Computed values

HSE06-D3(BJ)//r²SCAN+rVV10 gives the reaction SiH2(g) + Cl* → SiH2Cl* (insertion in a surface bond) at a surface Si atom on Cl-terminated Si(111) (1.15 nm² slab cell) (remark: not checked against measurements; a structure isn't fully relaxed; other bonds change too; the saddle covers only part of the step; the saddle may be that of another motion) an E_TS relative to separated reactants of -0.29 eV.

optB88-vdW//r²SCAN+rVV10 predicts that the reaction MoO2Cl2 → MoO2Cl* + Cl* at a full inhibitor layer of aniline (bound by aniline + OH* → C6H6N* + H2O; 4.3 per nm²), less one molecule per cell, on OH-terminated amorphous InGaZnO4 (6.9 OH nm⁻²) (lateral cell area: 1.16 nm²) (remark: not checked against measurements; one patch of a glass that a learned potential made; the slab has a lower form) has an E_TS relative to the separated reactants of -0.01 eV, a reaction barrier from the adsorbed state of 1.09 eV and a reaction energy before product desorption, relative to the separated reactants of -0.60 eV.